Calculated properties

Ni₃Sb (space group P6₃/mmc) | r2SCAN | density: 9.832 g/cm³ | mean distance to the nearest neighbour: 2.567 Å | lattice constant a: 5.236 Å | lattice constant c: 4.237 Å | mean distance from Sb to its 12 nearest neighbours: 2.622 Å
AuAg (space group Pbcm), 2/2 SL | r2SCAN | density: 14.50 g/cm³ | mean distance to the nearest neighbour: 2.884 Å | lattice constant a: 5.839 Å | lattice constant b: 5.022 Å | lattice constant c: 4.763 Å | mean distance from Ag to its 12 nearest neighbours: 2.911 Å
In2BrCl (space group P4/mmm), 1 + 1 superlattice | PBEsol | density: 4.376 g/cm³ | mean distance to the nearest neighbour: 3.195 Å | lattice constant a: 4.519 Å | lattice constant c: 6.411 Å | mean distance from Br to its 6 nearest neighbours: 3.199 Å | mean distance from Cl to its 6 nearest neighbours: 3.199 Å
hafnium zirconate (HfZrO₄) (space group P2₁), 4/4 SL | HSE06 | density: 8.234 g/cm³ | mean distance to the nearest neighbour: 2.070 Å | lattice constant a: 5.182 Å | lattice constant b: 3.760 Å | lattice constant c: 13.81 Å | β of the conventional cell: 90.00 °
AuAgTi₆ (space group Pm-3), 1/1 SL | r2SCAN | density: 7.401 g/cm³ | mean distance to the nearest neighbour: 2.615 Å | lattice constant a: 5.102 Å | mean distance from Au to its 12 nearest neighbours: 2.849 Å | mean distance from Ag to its 12 nearest neighbours: 2.856 Å
GaInAsSb (space group P222₁) | r2SCAN | density: 5.513 g/cm³ | mean distance to the nearest neighbour: 2.591 Å | lattice constant a: 6.118 Å | lattice constant b: 6.159 Å | lattice constant c: 6.095 Å | mean distance from As to its 4 nearest neighbours: 2.594 Å
Ni₂Pd₂Fe₆CoMn (space group Pm), 1/1 SL | PBEsol (remark: doubtful) | density: 9.282 g/cm³ | mean distance to the nearest neighbour: 2.477 Å | lattice constant a: 4.423 Å | lattice constant b: 2.545 Å | lattice constant c: 12.38 Å | β of the conventional cell: 90.29 °
Ni6CuAu (space group P2/c), 2 + 2 superlattice | PBEsol | density: 11.18 g/cm³ | mean distance to the nearest neighbour: 2.456 Å | lattice constant a: 4.375 Å | lattice constant b: 5.071 Å | lattice constant c: 8.337 Å | β of the conventional cell: 100.4 °
Ga₂AlIr₂YLa (space group Cm), 2/2 SL | r2SCAN | density: 9.310 g/cm³ | mean distance to the nearest neighbour: 2.681 Å | lattice constant a: 10.37 Å | lattice constant b: 4.144 Å | lattice constant c: 13.56 Å | β of the conventional cell: 107.6 °
Ta3Sb (space group Pm-3n) | r2SCAN | density: 15.08 g/cm³ | mean distance to the nearest neighbour: 2.713 Å | lattice constant a: 5.270 Å | mean distance from Sb to its 12 nearest neighbours: 2.946 Å; vs observed: a = 5.26 Å (A15)
PbSnCo₂Mn₂Zr₂ (space group P-4m2), 1/1 SL | r2SCAN (remark: not the ground state; doubtful: the cells may be in different spin or electronic states, so their differences needn't come from the stated change) | density: 9.056 g/cm³ | mean distance to the nearest neighbour: 2.774 Å | mean distance from Sn to its 8 nearest neighbours: 2.764 Å
CoAgPtNiAl4 (space group Pmm2), 2 + 2 superlattice | PBEsol | density: 8.269 g/cm³ | mean distance to the nearest neighbour: 2.525 Å | lattice constant a: 2.839 Å | lattice constant b: 6.444 Å | lattice constant c: 11.61 Å | mean distance from Pt to its 14 nearest neighbours: 2.812 Å
Ni2Pd2GeSi (space group P4mm), 1 + 1 superlattice | r2SCAN | density: 8.351 g/cm³ | mean distance to the nearest neighbour: 2.366 Å | lattice constant a: 3.975 Å | lattice constant c: 5.423 Å | mean distance from Ni to its 9 nearest neighbours: 2.571 Å | mean distance from Pd to its 9 nearest neighbours: 2.649 Å
InCr₄ (space group I4/m) | r2SCAN (remark: not the ground state; doubtful) | density: 8.252 g/cm³ | mean distance to the nearest neighbour: 2.493 Å | lattice constant a: 6.657 Å | lattice constant c: 2.932 Å | mean distance from In to its 14 nearest neighbours: 2.782 Å
Ga₂Pt₄VZr (space group P-6m2), 1/1 SL | PBEsol | density: 13.70 g/cm³ | mean distance to the nearest neighbour: 2.601 Å | lattice constant a: 4.226 Å | lattice constant c: 8.326 Å | mean distance from Zr to its 14 nearest neighbours: 3.030 Å | mean distance from V to its 14 nearest neighbours: 2.915 Å
PbCdAsP (space group I2₁2₁2₁), 1/1 SL | r2SCAN | density: 6.200 g/cm³ | mean distance to the nearest neighbour: 2.615 Å | lattice constant a: 6.072 Å | lattice constant b: 6.148 Å | lattice constant c: 12.21 Å | mean distance from P to its 4 nearest neighbours: 2.610 Å
SnPb₂MgSe₂S₂ (space group P2₁/m), 2/2 SL | HSE06 | density: 6.393 g/cm³ | mean distance to the nearest neighbour: 2.781 Å | lattice constant a: 7.260 Å | lattice constant b: 4.123 Å | lattice constant c: 13.77 Å | β of the conventional cell: 100.7 °
CdZnC₂N₄ (space group R-3m), 2/2 SL | r2SCAN | density: 4.483 g/cm³ | mean distance to the nearest neighbour: 1.492 Å | lattice constant a: 3.390 Å | lattice constant c: 57.56 Å | mean distance from Cd to its 6 nearest neighbours: 2.336 Å | mean distance from Zn to its 6 nearest neighbours: 2.228 Å
KCuC2 (space group P4/mmm) | HSE06 | density: 2.265 g/cm³ | mean distance to the nearest neighbour: 1.866 Å | lattice constant a: 4.327 Å | lattice constant c: 4.959 Å | mean distance from K to its 8 nearest neighbours: 3.122 Å
cubic calcium metagermanate perovskite | HSE06 | density: 5.139 g/cm³ | mean distance to the nearest neighbour: 2.020 Å | lattice constant a: 3.731 Å | mean distance from Ge to its 6 nearest neighbours: 1.865 Å; vs observed: CaGeO3 (perovskite, Pnma): density 5.17 g/cm³
In₂CuAsS₂ (space group I-4m2) | r2SCAN | density: 5.080 g/cm³ | mean distance to the nearest neighbour: 2.446 Å | lattice constant a: 4.102 Å | lattice constant c: 16.79 Å | mean distance from Cu to its 4 nearest neighbours: 2.345 Å
PtNiPd₂Si₂ (space group Pmm2), 3/3 SL | r2SCAN | density: 10.48 g/cm³ | mean distance to the nearest neighbour: 2.317 Å | lattice constant a: 3.671 Å | lattice constant b: 10.98 Å | lattice constant c: 6.164 Å | mean distance from Ni to its 8 nearest neighbours: 2.432 Å
Fe₂CoMn (space group P4/mmm), 4/4 SL | PBEsol | density: 8.654 g/cm³ | mean distance to the nearest neighbour: 2.409 Å | lattice constant a: 2.784 Å | lattice constant c: 22.33 Å | mean distance from Co to its 8 nearest neighbours: 2.420 Å | mean distance from Mn to its 8 nearest neighbours: 2.407 Å
Al₄PdNiMn₂ (space group Pmmm), 2/2 SL | PBEsol | density: 6.235 g/cm³ | mean distance to the nearest neighbour: 2.530 Å | lattice constant a: 2.817 Å | lattice constant b: 6.404 Å | lattice constant c: 11.31 Å | mean distance from Pd to its 12 nearest neighbours: 2.686 Å